Q: What does r²SCAN give for indium metaphosphate (Cc, #9)?
A: The rms displacement at 298 K (O, a) is 0.108 Å, the rms displacement at 298 K (O, b) is 0.114 Å and the rms displacement at 298 K (O, c) is 0.111 Å.

Task: estimate the r²SCAN result for BiCa$_{2}$HfO$_{6}$ (R3, #146).
Answer: rms displacement at 298 K (Ca, c) 0.087 Å, rms displacement at 298 K (Ca, perpendicular to c) 0.078 Å, rms displacement at 298 K (Bi, c) 0.067 Å, rms displacement at 298 K (Bi, perpendicular to c) 0.064 Å, rms displacement at 298 K (Hf, c) 0.064 Å and rms displacement at 298 K (Hf, perpendicular to c) 0.061 Å

Task: estimate the r²SCAN result for GeS$_{2}$Sr (Pm, #6).
Answer: rms displacement at 298 K (Sr, a) 0.094 Å, rms displacement at 298 K (Sr, b) 0.091 Å, rms displacement at 298 K (Sr, c) 0.109 Å, rms displacement at 298 K (Ge, a) 0.116 Å, rms displacement at 298 K (Ge, b) 0.112 Å and rms displacement at 298 K (Ge, c) 0.097 Å

Task: estimate the r2SCAN+rVV10 result for Ba2InAlSe5 (Cmc21).
Answer: rms displacement at 298 K (Al, a) 0.102 Å, rms displacement at 298 K (Al, b) 0.117 Å, rms displacement at 298 K (Al, c) 0.110 Å, rms displacement at 298 K (Se, a) 0.107 Å, rms displacement at 298 K (Se, b) 0.131 Å and rms displacement at 298 K (Se, c) 0.111 Å

Task: estimate the r2SCAN+rVV10 result for CdPSb (C2, #5).
Answer: rms displacement at 298 K (Cd, a) 0.110 Å, rms displacement at 298 K (Cd, b) 0.143 Å, rms displacement at 298 K (Cd, c) 0.140 Å, rms displacement at 298 K (Sb, a) 0.101 Å, rms displacement at 298 K (Sb, b) 0.106 Å and rms displacement at 298 K (Sb, c) 0.097 Å

Task: estimate the r²SCAN result for AgCuVO4 (I-4).
Answer: rms displacement at 298 K (O, c) 0.154 Å and rms displacement at 298 K (O, perpendicular to c) 0.109 Å

Q: What does r2SCAN+rVV10 give for Ag$_{2}$BaSSe$_{3}$Sn (P1, #1)?
A: The rms displacement at 298 K (Sn, a) is 0.112 Å, the rms displacement at 298 K (Sn, b) is 0.109 Å, the rms displacement at 298 K (Sn, c) is 0.109 Å, the rms displacement at 298 K (Se, a) is 0.123 Å, the rms displacement at 298 K (Se, b) is 0.125 Å and the rms displacement at 298 K (Se, c) is 0.123 Å.

Task: estimate the r²SCAN result for GaPSeS3 (P1).
Answer: rms displacement at 298 K (Se, a) 0.098 Å, rms displacement at 298 K (Se, b) 0.122 Å, rms displacement at 298 K (Se, c) 0.137 Å, rms displacement at 298 K (S, a) 0.112 Å, rms displacement at 298 K (S, b) 0.110 Å and rms displacement at 298 K (S, c) 0.111 Å

Task: estimate the r²SCAN result for AgCr$_{2}$O$_{8}$Sc (I$\bar{4}$m2, #119).
Answer: rms displacement at 298 K (O, c) 0.110 Å and rms displacement at 298 K (O, perpendicular to c) 0.124 Å

Task: estimate the r²SCAN result for MgNb$_{4}$O$_{10}$ (P1, #1).
Answer: rms displacement at 298 K (O, a) 0.076 Å, rms displacement at 298 K (O, b) 0.077 Å and rms displacement at 298 K (O, c) 0.078 Å

Task: estimate the r2SCAN+rVV10 result for Au$_{2}$BaGeS$_{4}$ (I222, #23).
Answer: rms displacement at 298 K (Ge, a) 0.097 Å, rms displacement at 298 K (Ge, b) 0.113 Å, rms displacement at 298 K (Ge, c) 0.132 Å, rms displacement at 298 K (S, a) 0.125 Å, rms displacement at 298 K (S, b) 0.126 Å and rms displacement at 298 K (S, c) 0.142 Å

Task: estimate the r2SCAN+U result for Bi$_{2}$MnO$_{6}$Ti (R3, #146).
Answer: rms displacement at 298 K (O, c) 0.095 Å and rms displacement at 298 K (O, perpendicular to c) 0.101 Å

Task: estimate the r2SCAN+rVV10 result for AsIn$_{3}$S$_{3}$ (Cm, #8).
Answer: rms displacement at 298 K (S, a) 0.132 Å, rms displacement at 298 K (S, b) 0.161 Å and rms displacement at 298 K (S, c) 0.136 Å

Q: What does r2SCAN+U give for BCoF$_{5}$ (C2/c, #15)?
A: The rms displacement at 298 K (F, a) is 0.144 Å, the rms displacement at 298 K (F, b) is 0.165 Å and the rms displacement at 298 K (F, c) is 0.157 Å.

Task: estimate the r²SCAN result for MgIrF6 (P312).
Answer: rms displacement at 298 K (Mg, c) 0.082 Å, rms displacement at 298 K (Mg, perpendicular to c) 0.090 Å, rms displacement at 298 K (Ir, c) 0.072 Å, rms displacement at 298 K (Ir, perpendicular to c) 0.076 Å, rms displacement at 298 K (F, c) 0.110 Å and rms displacement at 298 K (F, perpendicular to c) 0.106 Å

Task: estimate the r2SCAN+rVV10 result for Cd$_{3}$SeTe$_{2}$ (Cc, #9).
Answer: rms displacement at 298 K (Se, a) 0.131 Å, rms displacement at 298 K (Se, b) 0.130 Å and rms displacement at 298 K (Se, c) 0.130 Å

Q: What does r2SCAN+rVV10 give for ZnIn2Se2S2 (P1)?
A: The rms displacement at 298 K (Se, a) is 0.112 Å, the rms displacement at 298 K (Se, b) is 0.108 Å, the rms displacement at 298 K (Se, c) is 0.110 Å, the rms displacement at 298 K (S, a) is 0.110 Å, the rms displacement at 298 K (S, b) is 0.112 Å and the rms displacement at 298 K (S, c) is 0.109 Å.

Task: estimate the r²SCAN result for Bi$_{2}$O$_{4}$Sr (I4$_{1}$, #80).
Answer: rms displacement at 298 K (Sr, c) 0.109 Å, rms displacement at 298 K (Sr, perpendicular to c) 0.117 Å, rms displacement at 298 K (Bi, c) 0.111 Å, rms displacement at 298 K (Bi, perpendicular to c) 0.101 Å, rms displacement at 298 K (O, c) 0.144 Å and rms displacement at 298 K (O, perpendicular to c) 0.128 Å

Task: estimate the r2SCAN+rVV10 result for copper gallium ditelluride (R3m, #160).
Answer: rms displacement at 298 K (Cu, c) 0.138 Å, rms displacement at 298 K (Cu, perpendicular to c) 0.127 Å, rms displacement at 298 K (Ga, c) 0.109 Å, rms displacement at 298 K (Ga, perpendicular to c) 0.119 Å, rms displacement at 298 K (Te, c) 0.106 Å and rms displacement at 298 K (Te, perpendicular to c) 0.109 Å

Q: What does r2SCAN+rVV10 give for AlBa$_{2}$InTe$_{5}$ (Cmc2$_{1}$, #36)?
A: The rms displacement at 298 K (Ba, a) is 0.104 Å, the rms displacement at 298 K (Ba, b) is 0.131 Å, the rms displacement at 298 K (Ba, c) is 0.129 Å, the rms displacement at 298 K (In, a) is 0.116 Å, the rms displacement at 298 K (In, b) is 0.137 Å and the rms displacement at 298 K (In, c) is 0.140 Å.

Task: estimate the r2SCAN+rVV10 result for InAlSe3 (Cmc21).
Answer: rms displacement at 298 K (Se, a) 0.105 Å, rms displacement at 298 K (Se, b) 0.117 Å and rms displacement at 298 K (Se, c) 0.107 Å

Task: estimate the r²SCAN result for Cu2ZnSiSe2S2 (C2).
Answer: rms displacement at 298 K (Cu, a) 0.118 Å, rms displacement at 298 K (Cu, b) 0.123 Å, rms displacement at 298 K (Cu, c) 0.123 Å, rms displacement at 298 K (Zn, a) 0.111 Å, rms displacement at 298 K (Zn, b) 0.107 Å and rms displacement at 298 K (Zn, c) 0.106 Å

Task: estimate the r2SCAN+rVV10 result for BiGaSe$_{5}$Sr$_{2}$ (Cmc2$_{1}$, #36).
Answer: rms displacement at 298 K (Ga, a) 0.097 Å, rms displacement at 298 K (Ga, b) 0.106 Å, rms displacement at 298 K (Ga, c) 0.109 Å, rms displacement at 298 K (Se, a) 0.098 Å, rms displacement at 298 K (Se, b) 0.111 Å and rms displacement at 298 K (Se, c) 0.109 Å

Task: estimate the r²SCAN result for NaC$_{2}$O$_{3}$N$_{2}$H$_{3}$ (P2$_{1}$/m, #11).
Answer: rms displacement at 298 K (O, a) 0.122 Å, rms displacement at 298 K (O, b) 0.190 Å, rms displacement at 298 K (O, c) 0.106 Å, rms displacement at 298 K (N, a) 0.123 Å, rms displacement at 298 K (N, b) 0.161 Å and rms displacement at 298 K (N, c) 0.096 Å

Q: What does r²SCAN give for Cu$_{2}$MgSe$_{3}$SiTe (Cm, #8)?
A: The rms displacement at 298 K (Cu, a) is 0.134 Å, the rms displacement at 298 K (Cu, b) is 0.132 Å, the rms displacement at 298 K (Cu, c) is 0.136 Å, the rms displacement at 298 K (Mg, a) is 0.120 Å, the rms displacement at 298 K (Mg, b) is 0.119 Å and the rms displacement at 298 K (Mg, c) is 0.136 Å.

Task: estimate the r²SCAN result for AsLaRh (I4$_{1}$md, #109).
Answer: rms displacement at 298 K (La, c) 0.099 Å, rms displacement at 298 K (La, perpendicular to c) 0.093 Å, rms displacement at 298 K (Rh, c) 0.094 Å, rms displacement at 298 K (Rh, perpendicular to c) 0.100 Å, rms displacement at 298 K (As, c) 0.085 Å and rms displacement at 298 K (As, perpendicular to c) 0.094 Å

Q: What does r2SCAN+rVV10 give for GaInSe$_{3}$TeZn (P1, #1)?
A: The rms displacement at 298 K (Zn, a) is 0.119 Å, the rms displacement at 298 K (Zn, b) is 0.121 Å, the rms displacement at 298 K (Zn, c) is 0.118 Å, the rms displacement at 298 K (In, a) is 0.111 Å, the rms displacement at 298 K (In, b) is 0.109 Å and the rms displacement at 298 K (In, c) is 0.112 Å.

Task: estimate the r²SCAN result for LiIO3 (P63).
Answer: rms displacement at 298 K (Li, c) 0.124 Å, rms displacement at 298 K (Li, perpendicular to c) 0.137 Å, rms displacement at 298 K (I, c) 0.084 Å, rms displacement at 298 K (I, perpendicular to c) 0.090 Å, rms displacement at 298 K (O, c) 0.118 Å and rms displacement at 298 K (O, perpendicular to c) 0.115 Å

Q: What does r2SCAN+U give for NiO$_{2}$Se (P1, #1)?
A: The rms displacement at 298 K (O, a) is 0.129 Å, the rms displacement at 298 K (O, b) is 0.104 Å and the rms displacement at 298 K (O, c) is 0.096 Å.

Task: estimate the r²SCAN result for sodium aluminum double tungstate (C2/c, #15).
Answer: rms displacement at 298 K (W, a) 0.074 Å, rms displacement at 298 K (W, b) 0.080 Å, rms displacement at 298 K (W, c) 0.096 Å, rms displacement at 298 K (O, a) 0.115 Å, rms displacement at 298 K (O, b) 0.113 Å and rms displacement at 298 K (O, c) 0.124 Å

Q: What does r²SCAN give for low-cristobalite aluminium orthophosphate?
A: The rms displacement at 298 K (O, a) is 0.140 Å, the rms displacement at 298 K (O, b) is 0.140 Å and the rms displacement at 298 K (O, c) is 0.127 Å.

Task: estimate the r²SCAN result for AlCu$_{2}$GaS$_{2}$Se$_{2}$ (C2, #5).
Answer: rms displacement at 298 K (Al, a) 0.092 Å, rms displacement at 298 K (Al, b) 0.090 Å, rms displacement at 298 K (Al, c) 0.094 Å, rms displacement at 298 K (Se, a) 0.091 Å, rms displacement at 298 K (Se, b) 0.091 Å and rms displacement at 298 K (Se, c) 0.092 Å